rev-vdW-DF2 run on MoOCl(ads) → MoCl(ads) + O(ads) on the Mo(110) surface finished: Mo-O distance in the transition state (breaking bond) = 2.83 Å, magnitude of the transition state's imaginary frequency (rigid slab) = 66 cm-1, net Bader charge on the adsorbate in the transition state = -1.34 e, zero-point correction to the forward barrier = -0.02 eV
CCSD(T)//ωB97X-D3(BJ) run on gas-phase negative ion formation via e⁻ + IrOF → IrO⁻ + F (remark: not checked against measurements; some of this molecule's thresholds have a large triples correction) finished: thermochemical threshold energy at 0 K = 3.33 eV
RPBE on r2SCAN+rVV10 geometries run on single W atom on suspended single-layer 1H-WSe2 with one V_Se in the top face (remark: the same calculation in r2SCAN+rVV10 missed its lab check) finished: binding energy (at its deepest site, against the free atom, positive if bound) = 4.00 eV, energy relative to the free atom (at the transition state for passing through) = -0.36 eV, energy relative to an adatom on the pristine sheet (at its deepest site) = -3.41 eV, energy relative to an adatom on the pristine sheet (at the transition state for passing through) = 0.23 eV
HSE06 ΔSCF on r2SCAN+rVV10 geometries run on hydroxylated α-Al2O3(0001) (15.3 bridging OH/nm²), C atom (bonded to 3 H and Zn; one of 2 alike) of intact adsorbed ZnMe2, coverage 0.73 per nm² (remark: not checked against measurements) finished: core-level C 1s binding-energy shift (relative to C bonded to 3 H and Zn in gaseous ZnMe2) = -1.63 eV